First-principles data

Cu2HgSiSeTe3 [Cm] / BLYP / DOS near E_F (about ±0.2 eV): 0.031 states/eV per atom
MgScTa [I4mm, No. 107] / PBEsol / electrical resistivity at 300 K: 50.3 μΩ cm
In3AlP3Sb [R3m, No. 160], applied [0001]–[11-20] shear of +3.38% / PBEsol / total energy per atom referenced to zero strain: 2.319 meV per atom / τ: 0.849 GPa
Cu4Co4Pt2MnNi [I4/mmm] / LDA / magnetic moment: 0.93 Bohr magnetons per atom
Cs3LaSc2S6 [Cm, No. 8] / HSE06 (remark: doubtful: it includes the strain energy of another functional's geometry) / E_f: -1.90 eV atom⁻¹
Lu2TeS [R3m], on the lattice of Sc2TeS / r2SCAN+D3(BJ)-ATM / calculated bandgap energy: 0.00 eV
Nb4TiN5 [Amm2, No. 38] / PBEsol / compression modulus: 322 GPa
Ta5V [P-3m1, No. 164] / HSE06 / compression modulus: 202 GPa